Calculations on a lanthanum–titanium defect pair (LaZr–TiHf) in ordered Hf0.5Zr0.5O2 (space group #7) (polar orthorhombic phase, Hf and Zr in alternate (001) planes, charge 0, spin 1/2, about C1 symmetry, nucleus: O with 2 Zr at 2.04 to 2.17 Å and 1 Hf at 2.13 Å, 2.71 Å from the atom with the most spin) with DFT-HSE06 (remark: a lower, rearranged state exists) yield a smallest-magnitude principal value of the ¹⁷O hyperfine tensor of 1.06 MHz, an intermediate-magnitude principal value of the ¹⁷O hyperfine tensor of 1.14 MHz, a largest-magnitude principal value of the ¹⁷O hyperfine tensor of -8.92 MHz and a core spin-polarisation contribution to A_iso(¹⁷O) of 2.63 MHz.

With DFT-HSE06, we obtain for a nitrogen–zinc defect pair (NO–ZnAl) in sapphire (Al2O3) (charge +1, spin 1/2, about C1 symmetry, nucleus: O with 4 Al at 1.85 to 2.01 Å, 2.59 Å from the atom with the most spin) (remark: this charge is never the stable one) a smallest-magnitude principal value of the ¹⁷O hyperfine tensor of -7.79 MHz, an intermediate-magnitude principal value of the ¹⁷O hyperfine tensor of -7.87 MHz, a largest-magnitude principal value of the ¹⁷O hyperfine tensor of -31.4 MHz and a core spin-polarisation contribution to A_iso(¹⁷O) of 6.13 MHz.

With DFT-HSE06, we obtain for a scandium–yttrium defect pair (ScHf–YHf) in m-HfO2 (charge -1, spin 1/2, about C1 symmetry, nucleus: O with 2 Hf at 2.02 to 2.04 Å and 1 Y at 2.29 Å, 2.7 Å from the atom with the most spin) (remark: this charge is never the stable one) a smallest-magnitude principal value of the ¹⁷O hyperfine tensor of 0.86 MHz, an intermediate-magnitude principal value of the ¹⁷O hyperfine tensor of 1.06 MHz, a largest-magnitude principal value of the ¹⁷O hyperfine tensor of -29.1 MHz and a core spin-polarisation contribution to A_iso(¹⁷O) of 8.42 MHz.

Calculations on a magnesium–vacancy defect pair (MgTi–VO) in antiferrodistortive TiSrO3 (charge +1, spin 1/2, on the O site with 4 Sr and 2 Ti at a mean 2.49 Å, about C1 symmetry, nucleus: O with 2 Ti at 1.95 to 2.23 Å and 3 Sr at 2.63 to 2.89 Å, with the most spin, mean of 2 alike) with DFT-HSE06 (remark: this charge is never the stable one; some of the distortion may be the host's own) yield a smallest-magnitude principal value of the ¹⁷O hyperfine tensor of 26.8 MHz, an intermediate-magnitude principal value of the ¹⁷O hyperfine tensor of 28.6 MHz, a largest-magnitude principal value of the ¹⁷O hyperfine tensor of -198 MHz and a core spin-polarisation contribution to A_iso(¹⁷O) of 65.8 MHz.

With DFT-HSE06, we obtain for a rhodium substitutional on gallium (RhGa) in beta-Ga2O3 (space group #12) (charge +1, spin 1/2, on the Ga site with 6 O at a mean 2.00 Å, about Cs symmetry, nucleus: O with 2 Ga at 1.86 to 1.98 Å and 1 Rh at 1.97 Å, 1.97 Å from the atom with the most spin, mean of 2 alike) a smallest-magnitude principal value of the ¹⁷O hyperfine tensor of 0.83 MHz, an intermediate-magnitude principal value of the ¹⁷O hyperfine tensor of 3.73 MHz, a largest-magnitude principal value of the ¹⁷O hyperfine tensor of -22.5 MHz and a core spin-polarisation contribution to A_iso(¹⁷O) of 5.23 MHz.

With DFT-HSE06, we obtain for a ruthenium substitutional on zirconium (RuZr) in monoclinic ZrO2 (space group #14) (charge -3, spin 1/2, about C1 symmetry, nucleus: O with 3 Zr at 2.07 to 2.16 Å, 2.99 Å from the atom with the most spin) (remark: this charge is never the stable one) a smallest-magnitude principal value of the ¹⁷O hyperfine tensor of -14.6 MHz, an intermediate-magnitude principal value of the ¹⁷O hyperfine tensor of -14.7 MHz, a largest-magnitude principal value of the ¹⁷O hyperfine tensor of -24.4 MHz and a core spin-polarisation contribution to A_iso(¹⁷O) of 2.27 MHz.

Calculations on a vanadium substitutional on yttrium in bixbyite Y2O3 (charge -1, spin 3/2, on the Y site with 6 O at a mean 2.28 Å, about S6 symmetry, nucleus: O with 3 Y at 2.22 to 2.28 Å and 1 V at 2.27 Å, 2.27 Å from the atom with the most spin, mean of 6 alike) with DFT-HSE06 yield a smallest-magnitude principal value of the ¹⁷O hyperfine tensor of 0.32 MHz, an intermediate-magnitude principal value of the ¹⁷O hyperfine tensor of 0.77 MHz, a largest-magnitude principal value of the ¹⁷O hyperfine tensor of 2.61 MHz and a core spin-polarisation contribution to A_iso(¹⁷O) of 0.29 MHz.

Calculations on an aluminum–nitrogen defect pair (AlIn–NO) in bixbyite In2O3 (charge 0, spin 1/2, on the In site with 6 O at a mean 2.18 Å, about C1 symmetry, nucleus: O with 4 In at 2.16 to 2.24 Å, 2.97 Å from the atom with the most spin) with DFT-HSE06 yield a smallest-magnitude principal value of the ¹⁷O hyperfine tensor of 0.31 MHz, an intermediate-magnitude principal value of the ¹⁷O hyperfine tensor of 0.94 MHz, a largest-magnitude principal value of the ¹⁷O hyperfine tensor of -13.1 MHz and a core spin-polarisation contribution to A_iso(¹⁷O) of 3.42 MHz.

With DFT-HSE06, we obtain for Ga on Si's site next to interstitial Cu in α-quartz SiO2 (space group P3221) (charge +1, spin 1/2, about C1 symmetry, nucleus: O with 2 Si at 1.63 to 1.66 Å and 1 Cu at 2.37 Å, 2.37 Å from the atom with the most spin) a smallest-magnitude principal value of the ¹⁷O hyperfine tensor of -6.85 MHz, an intermediate-magnitude principal value of the ¹⁷O hyperfine tensor of -6.93 MHz, a largest-magnitude principal value of the ¹⁷O hyperfine tensor of -18.5 MHz and a core spin-polarisation contribution to A_iso(¹⁷O) of 2.59 MHz.

Calculations on a lithium–vacancy defect pair (LiZn–VZn) in B4 ZnO (charge -1, spin 1, about C1 symmetry, nucleus: O with 2 Zn at 1.97 Å and 1 Li at 1.99 Å, with the most spin) with DFT-HSE06 yield a smallest-magnitude principal value of the ¹⁷O hyperfine tensor of 39.7 MHz, an intermediate-magnitude principal value of the ¹⁷O hyperfine tensor of 40.8 MHz, a largest-magnitude principal value of the ¹⁷O hyperfine tensor of -158 MHz and a core spin-polarisation contribution to A_iso(¹⁷O) of 56.8 MHz.

Calculations on a gallium–gallium defect pair (GaMg–GaMg) in MgO (space group #225) (charge -1, spin 1/2, about C2h symmetry, nucleus: O with 5 Mg at 2.01 to 2.11 Å, 2.44 Å from the atom with the most spin, mean of 2 alike) with DFT-HSE06 (remark: this charge is never the stable one) yield a smallest-magnitude principal value of the ¹⁷O hyperfine tensor of -51.3 MHz, an intermediate-magnitude principal value of the ¹⁷O hyperfine tensor of -51.4 MHz, a largest-magnitude principal value of the ¹⁷O hyperfine tensor of -72.9 MHz and a core spin-polarisation contribution to A_iso(¹⁷O) of 4.96 MHz.

Calculations on an aluminum–magnesium defect pair (AlTi–MgTi) in rutile (TiO2) (charge 0, spin 1/2, about C1 symmetry, nucleus: O with 3 Ti at 1.92 to 2.03 Å, 2.98 Å from the atom with the most spin) with DFT-HSE06 (remark: a lower, rearranged state exists) yield a smallest-magnitude principal value of the ¹⁷O hyperfine tensor of 0.92 MHz, an intermediate-magnitude principal value of the ¹⁷O hyperfine tensor of 1.05 MHz, a largest-magnitude principal value of the ¹⁷O hyperfine tensor of -14.0 MHz and a core spin-polarisation contribution to A_iso(¹⁷O) of 4.06 MHz.

Calculations on a scandium substitutional on tin (ScSn) in rutile SnO2 (space group #136) (charge +1, spin 1, about C2v symmetry, nucleus: O with 2 Sn at 2.18 Å and 1 Sc at 2.27 Å, with the most spin, mean of 2 alike) with DFT-HSE06 yield a smallest-magnitude principal value of the ¹⁷O hyperfine tensor of 39.3 MHz, an intermediate-magnitude principal value of the ¹⁷O hyperfine tensor of 40.4 MHz, a largest-magnitude principal value of the ¹⁷O hyperfine tensor of -156 MHz and a core spin-polarisation contribution to A_iso(¹⁷O) of 56.3 MHz.

With DFT-HSE06, we obtain for a magnesium–oxygen defect pair (MgB–ON) in h-BN (space group #194) (at the measured lattice, charge -1, spin 1/2, about Cs symmetry, nucleus: O with 2 B at 1.40 to 1.41 Å and 1 Mg at 2.01 Å, part of the defect, 3.48 Å from the atom with the most spin) a smallest-magnitude principal value of the ¹⁷O hyperfine tensor of -24.6 MHz, an intermediate-magnitude principal value of the ¹⁷O hyperfine tensor of -24.6 MHz, a largest-magnitude principal value of the ¹⁷O hyperfine tensor of -37.6 MHz and a core spin-polarisation contribution to A_iso(¹⁷O) of 2.86 MHz.

With DFT-HSE06, we obtain for Cr on La's site in hexagonal La2O3 (space group P-3m1) (charge -2, spin 5/2, about C1 symmetry, nucleus: O with 5 La at 2.42 to 2.80 Å, 3.0 Å from the atom with the most spin) (remark: this charge is never the stable one; the ground state is unsure) a smallest-magnitude principal value of the ¹⁷O hyperfine tensor of -4.21 MHz, an intermediate-magnitude principal value of the ¹⁷O hyperfine tensor of -4.27 MHz, a largest-magnitude principal value of the ¹⁷O hyperfine tensor of -8.23 MHz and a core spin-polarisation contribution to A_iso(¹⁷O) of 0.91 MHz.

With DFT-HSE06, we obtain for an yttrium substitutional on germanium (YGe) in argutite (GeO2) (charge +1, spin 1, about C2v symmetry, nucleus: O with 3 Ge at 1.88 to 1.92 Å, 2.59 Å from the atom with the most spin, mean of 4 alike) a smallest-magnitude principal value of the ¹⁷O hyperfine tensor of 0.10 MHz, an intermediate-magnitude principal value of the ¹⁷O hyperfine tensor of 0.42 MHz, a largest-magnitude principal value of the ¹⁷O hyperfine tensor of -10.9 MHz and a core spin-polarisation contribution to A_iso(¹⁷O) of 2.95 MHz.

With DFT-HSE06, we obtain for an oxygen–sulfur defect pair (OC–SC) in diamond (C) (charge +1, spin 1/2, about Cs symmetry, nucleus: O with 2 C at 1.39 Å, part of the defect, 2.02 Å from the atom with the most spin) a smallest-magnitude principal value of the ¹⁷O hyperfine tensor of -141 MHz, an intermediate-magnitude principal value of the ¹⁷O hyperfine tensor of -142 MHz, a largest-magnitude principal value of the ¹⁷O hyperfine tensor of -179 MHz and a core spin-polarisation contribution to A_iso(¹⁷O) of 7.38 MHz.

With DFT-HSE06, we obtain for a phosphorus–titanium defect pair (PSi–TiHf) in hafnon (HfSiO4) (charge -3, spin 1, about C1 symmetry, nucleus: O with 1 P at 1.56 Å and 1 Hf at 2.05 Å, 2.83 Å from the atom with the most spin) a smallest-magnitude principal value of the ¹⁷O hyperfine tensor of -9.55 MHz, an intermediate-magnitude principal value of the ¹⁷O hyperfine tensor of -9.67 MHz, a largest-magnitude principal value of the ¹⁷O hyperfine tensor of -16.2 MHz and a core spin-polarisation contribution to A_iso(¹⁷O) of 1.34 MHz.

Calculations on a fluorine–vacancy defect pair (FO–VO) in zircon (ZrSiO4) (charge -2, spin 1/2, about Cs symmetry, nucleus: O with 1 Si at 1.73 Å and 2 Zr at 2.10 to 2.23 Å, 3.89 Å from the atom with the most spin, mean of 2 alike) with DFT-HSE06 yield a smallest-magnitude principal value of the ¹⁷O hyperfine tensor of -15.0 MHz, an intermediate-magnitude principal value of the ¹⁷O hyperfine tensor of -15.5 MHz, a largest-magnitude principal value of the ¹⁷O hyperfine tensor of -18.7 MHz and a core spin-polarisation contribution to A_iso(¹⁷O) of 0.15 MHz.